First-principles data

## fifth intermediate in the aqueous cleavage of the Ge-O bond of GeF3-OGe(OH)3 (a cluster model of GeO2) by H2O2 (keeping its O-O bond), 3 further explicit waters, etchant at 1 mol/L, associative path; at this point: adduct
B3LYP-D4/C-PCM results
Ge-O distance (bond to the leaving group): 2.097 Å

## cleavage of the Ge–Si bond by aqueous F⁻ in the Ge(OH)3-SiH3 cluster model of SiGe, 3 added explicit waters, c(etchant) = 1 mol/L, along the associative path
r²SCAN-D4/SMD//B3LYP-D4 results
remark: this method missed its lab check
Gibbs energy of the reactant complex relative to the separated reactants (25 °C): 14.2 kJ/mol
Gibbs energy of the first transition state relative to the separated reactants (Ge-F forms, 25 °C): 32.5 kJ/mol
Gibbs energy of the first intermediate relative to the separated reactants (adduct, 25 °C): 24.4 kJ/mol
Gibbs energy of the second transition state relative to the separated reactants (Ge-Si breaks, 25 °C): 134.5 kJ/mol
Gibbs energy of the second intermediate relative to the separated reactants (with the bond broken and a new group on the center, 25 °C): 121.1 kJ/mol
Gibbs energy of the third transition state relative to the separated reactants (H transfer, 25 °C): 118.9 kJ/mol

## SiO2 (amorphous, dried, strained and exposed Si, free OH: 1.4/nm²), S atom (bonded to H and C, and to Si of the surface) of intact adsorbed BuSH, surface coverage 0.69 nm⁻²
r²SCAN ΔSCF on r²SCAN+rVV10 geometries results
remark: not checked against measurements; one small patch, and a learned potential made the glass; the surface is metastable, as it has a lower form
core-level S 2p3/2 binding-energy shift (relative to S bonded to H and C in gaseous BuSH): 1.76 eV
initial-state part of the S 2p3/2 shift (relative to S bonded to H and C in gaseous BuSH): 2.82 eV
final-state (screening) part of the S 2p3/2 shift (relative to S bonded to H and C in gaseous BuSH): -1.06 eV

## amorphous oxide with a metal composition of In:Ga:Zn = 1:1:2, O atom (bonded to 1 In, 1 Ga and 1 Zn at 1.82 to 2.10 Å), quenched structure 2, no defects
r2SCAN results
remark: such values missed their lab check; a learned potential made the glass
quadrupole coupling C_Q of ¹⁷O: 4.74 MHz
field-gradient asymmetry η: 0.52

## gaseous RhI, name: rhodium monoiodide
B2GP-PLYP-D3(BJ)//ωB97X-D3(BJ) results
remark: not checked against measurements; includes a large, rough spin-orbit shift; a ground state's spin is unsure
adiabatic ionization energy: 8.29 eV

## reaction SiH2N(CH3)2* → N(CH3)2* + SiH2* on Si/Ti-terminated C54-TiSi2(131) (axes a < b < c)
rev-vdW-DF2 results
remark: this method missed its lab check
activation barrier from the adsorbed reactant: 0.29 eV

## zinc-blende Si0.5Ge0.5, Si_i defect, chemically ordered alloy, defect charge +2
r2SCAN results
remark: such values missed their lab check; one k-point can split like atoms by about 0.3 eV; the frozen core may make Si's shifts 10 to 20% too large
initial-state Si 2p binding-energy shift from the perfect crystal (one atom 0.0 Å from the defect's centre): 1.54 eV
initial-state Si 2p binding-energy shift from the perfect crystal (mean over 4 atoms 2.5 Å from the defect's centre): 0.87 eV
initial-state Si 2p binding-energy shift from the perfect crystal (mean over 5 atoms 4.6 Å from the defect's centre): 0.49 eV

## a-InGaZnO4 with surface OH (rearranged structure) after OH → F exchange at 1.7 sites/nm², simulation cell with a 1.16 nm² cross-section parallel to the surface
r²SCAN+rVV10 results
remark: one patch of a glass that a learned potential made
highest occupied level of the slab's upper half (relative to vacuum): -7.11 eV
lowest unoccupied level of the slab's upper half (relative to vacuum): -4.75 eV

## dissociative (e, 2e) ionisation of an isolated Ag(allyl) molecule into a singly charged silver cation and neutral allyl
CCSD(T)//ωB97X-D3(BJ) results
remark: not checked against measurements
thermochemical threshold energy at 0 K: 8.88 eV

## amorphous WO3 with 4.1 OH per nm² (a model of tungsten's native oxide), MoCl5 adsorbed on a full inhibitor layer of butylphosphonic acid (bound by BuPO3H2 + OH* → PC4H10O3* + H2O; 1.4 per nm²), less one molecule per cell,, 1.46 nm² cell
transition-state theory on r²SCAN+rVV10 results
remark: not checked against measurements; one patch of a glass that a learned potential made; with estimated vibrations
Arrhenius activation energy of molecular desorption (400 °C): 1.01 eV
log10 of the prefactor of molecular desorption in s⁻¹ (400 °C): 17.9
log10 of the rate constant of molecular desorption in s⁻¹ (250 °C): 8.2
log10 of the rate constant of molecular desorption in s⁻¹ (400 °C): 10.4
log10 of the rate constant of molecular desorption in s⁻¹ (550 °C): 11.7

## α-Si3N4, Er_Si defect, 6c site, 4-fold coordinated by nitrogen, average site–N distance 1.74 Å
DD-RSH-CAM results
remark: the carriers may be the host's own; a charge may not be stable; this method missed its lab check; 4f levels left out
transition level above valence band (+2/+1): 0.62 eV
transition level below conduction band (+2/+1): 6.64 eV

## gaseous Si(vinyl)F⁻, doublet, anion of: fluoro(vinyl)silicon
ωB97X-D3(BJ) results
zero-point energy: 1.168 eV
lowest harmonic wavenumber: 170 cm-1
highest harmonic wavenumber: 3188 cm-1

## a Si dangling bond (backed by two Si and one O) near the interface of HfO2/SiO2 on Si(001), 0.5 Å into the Si from interface 4, the lower (001) face of Si against SiO2, total charge +1, reaction: Si-H + H on an anion → bare Si + H2
HSE06 results
remark: one path at one site in one model; this method missed its lab check
energy of the transition state relative to the neutral dangling bond alone, H2 in the gas and a hole at the valence edge of Si: 0.21 eV
energy of the final state relative to the neutral dangling bond alone, H2 in the gas and a hole at the valence edge of Si: -0.37 eV

## tetragonal TiBaO3, Ta_Ba defect
r2SCAN results
remark: the perfect host is probably unstable at 0 K
distance from the Ta atom to its nearest neighbour, O (charge +3): 1.91 Å
displacement of the Ta atom from the lattice site (charge +3): 0.96 Å
distance from the Ta atom to its nearest neighbour, O (charge +2): 1.92 Å
displacement of the Ta atom from the lattice site (charge +2): 0.98 Å

## N on O's site in a stack of monoclinic HfO2(001) between TaN(001) electrodes, 8.9 Å from the electrode's outer plane at interface 1, in the monoclinic HfO2, at a site bonded to 3 Hf, 7.5×10¹³ per cm²
HSE06 results
remark: one site in one model
charge state at the electrode's Fermi level: -1 e
length of the N atom's shortest bond, to Hf: 1.99 Å

## gaseous BMe2(OH2), name: aquadimethylboron
ωB97M-V//ωB97X-D3(BJ) results
remark: not checked against measurements
vertical ionization energy: 5.85 eV
adiabatic ionization energy: 4.48 eV
adiabatic electron affinity (the anion is in loosely held pieces): 0.53 eV
anion vertical detachment energy (the anion is in loosely held pieces): 1.01 eV

## Rh(acac)2 adsorbed on Rh(111) precovered with 15.9 Si per nm², 1.57 nm² cell, acac: acetylacetonate
optB88-vdW//rev-vdW-DF2 results
remark: the same calculation in rev-vdW-DF2 missed its lab check on clean surfaces; it binds differently on the clean surface
change in adsorption energy from the clean surface (positive if weaker): -0.65 eV

## the reaction Mo(CH2CHCH2)Cp(CO)2* → Mo(CH2CHCH2)Cp(CO)* + CO* on Mo(110) precovered with 2.9 CH2CHCH2 per nm², 1.75 nm² cell
harmonic transition-state theory on RPBE//rev-vdW-DF2 results
remark: the layer rearranges into a higher form than its reference, and a lower one may exist; the search may have missed a lower arrangement of the layer; only an estimate, as no saddle converged; may be too fast, as any rise to the separated fragments isn't counted
log10 of the reaction probability per collision from the gas (300 °C, if the layer doesn't block it): -19.9

## the 180° domain wall on (100) in tetragonal PbTi0.667Zr0.333O3, one random arrangement of 180 sites
LDA on r²SCAN+rVV10 geometries results
remark: not checked against measurements; the walls aren't all flat
wall energy: 142 mJ/m²

## Au (Fm-3m), free-standing 1.56 nm diameter [100] nanowire, 45 atoms per repeat
PBEsol on rescaled r²SCAN geometries results
density of states at the Fermi level: 0.255 states/(eV atom)

## CH3CHNHCH3 on Ru(0001)
rev-vdW-DF2 results
remark: this method missed its lab check
formation energy (against CH4(g), NH3(g) and H2(g)): 1.28 eV

## reaction SiBr* + H* → HBr* + Si* on Si-terminated TiSi(210) (axes b < c < a)
harmonic transition-state theory on r²SCAN+rVV10//rev-vdW-DF2 results
remark: the same calculation in rev-vdW-DF2 missed its lab check on barriers; only an estimate, as no saddle converged
log10 of the forward rate constant in s⁻¹ (200 °C, per site at unit coverages): 1.8
log10 of the forward rate constant in s⁻¹ (300 °C, per site at unit coverages): 3.9
log10 of the forward rate constant in s⁻¹ (400 °C, per site at unit coverages): 5.4
log10 of the backward rate constant in s⁻¹ (300 °C, per site at unit coverages): 11.6

## gas-phase reaction NiCp2 + H2O → NiCp(OH) + CpH
transition-state theory on ωB97M(2)//PBE0-D3(BJ) results
remark: not checked against measurements; the barrier from the reactants' complex may be much higher
log10 of the rate per molecule in s⁻¹ under 100 Pa of the co-reactant (200 °C): -11.9
log10 of the rate per molecule in s⁻¹ under 100 Pa of the co-reactant (300 °C): -9.2
log10 of the rate per molecule in s⁻¹ under 100 Pa of the co-reactant (400 °C): -7.3

## polar o-phase (Pca21) ZrO2 (101) film with 6 layers of metal ions and vacuum on both sides, P along [001], double-sided H2O adsorption (3 per face) with 1 H⁺ removed at P+ and re-adsorbed at P−, all per 37 Å² cell
one-shot HSE06 on r²SCAN+rVV10 orbitals and geometries results
remark: not checked against measurements; sensitive to the arrangement of H; the k-mesh can miss a band edge
electron affinity (from the bulk band edge, polarization's positive face): 1.86 eV
electron affinity (from the bulk band edge, polarization's negative face): 0.61 eV

## gaseous trifluoroacetylacetone (enol) (Htfac), O atom (bonded to H and C; donating an H bond to O), free gas-phase molecule
r²SCAN on r²SCAN+rVV10 geometries results
Bader charge of O (ground state): -1.22 e
Bader charge of O (with the core hole, counting its charge): -0.72 e

## amorphous oxide with a metal composition of In:Ga:Zn = 1:3:2, Ga atom (with a share of the trapped electrons; neighbours O at 1.87, 1.88 and 1.97 Å; nearest metal Ga at 2.47 Å; 1.71 Å from the defect) at an O vacancy (charge 0; the missing O was bonded to 3 Ga; nearest metals Ga at 1.4 Å, Ga at 1.7 Å, Ga at 2.1 Å, Ga at 3.5 Å and Ga at 3.5 Å)
HSE06 on r²SCAN geometries results
remark: such values missed their lab check; a learned potential made the glass; the sign means little, as η is near 1
quadrupole coupling C_Q of ⁷¹Ga: -26.3 MHz
field-gradient asymmetry η: 0.95

## the aqueous oxidation of the Si-Si bond of Si(OSiH3)(SiH3)(OH)-SiH3 (a cluster model of silicon with oxygen) by HO2⁻, 3 further explicit waters, etchant at 1 mol/L, multistep oxidation
PBE0-D3(BJ)/SMD//B3LYP-D4 results
remark: this method missed its lab check; the change with temperature is unreliable
log10 of the Eyring rate per bond in s⁻¹ (80 °C, 1 mol/L of etchant): 7.1

## Ga16Co3Y4 (P4/mmm, no. 123), r2SCAN-relaxed structure
r²SCAN + spin-orbit coupling + Boltzmann transport with a constant mean free path results
remark: not checked against measurements
transverse orbital magnetoresistance Δρ/ρ (averaged over three axes, with field times mean free path at 100 T nm): 2.2 %
transverse orbital magnetoresistance Δρ/ρ (averaged over three axes, with field times mean free path at 1000 T nm): 75 %
longitudinal orbital magnetoresistance Δρ/ρ (averaged over three axes, with field times mean free path at 100 T nm): 1.5 %
longitudinal orbital magnetoresistance Δρ/ρ (averaged over three axes, with field times mean free path at 1000 T nm): 28 %

## CCCH2CH2CH(O)CHCH2CH2 ring adsorbed on Ir(211)
rev-vdW-DF2 results
shortest bond from adsorbate O to surface Ir: 1.93 Å
shortest bond from adsorbate C to surface Ir: 2.01 Å
O-C bond length within the adsorbate: 1.43 Å
longest C-C bond length within the adsorbate: 1.55 Å

## pristine tantalum (110) substrate, Ru atom (in C8H10O2Ru; bonded to 6 C, and to Ta of the surface) of the adsorbed product of the step Ru(dmbd)(CO)3 → Ru(dmbd)(CO)2* + CO* (dmbd = 2,3-dimethylbutadiene), surface coverage 0.81 nm⁻²
RPBE ΔSCF on r²SCAN+rVV10 geometries results
remark: not checked against measurements; the product may have lower forms; less sure for a transition metal in a compound
core-level Ru 3d5/2 binding-energy shift (relative to Ru bonded to 7 C in gaseous Ru(dmbd)(CO)3, after adding the adsorbate-free surface's work function): -2.33 eV

## the Al adatom on Ca-terminated C15 Al2Ca(100), ideal cut, lowest-energy termination
RPBE results
remark: not checked against measurements; this ideal face wouldn't be stable in equilibrium
effective formation energy (against the bulk, stoichiometric crystal at 300 °C): 0.28 eV

## wurtzite GaN (P63mc), Co on Ga's site, charge 0, spin 2, about Cs symmetry
DD-PBE0 on HSE06 geometries results
net spin on all the Co atoms: 2.97 electrons
net spin on all the Ga atoms: 0.10 electrons
net spin on all the N atoms: 0.93 electrons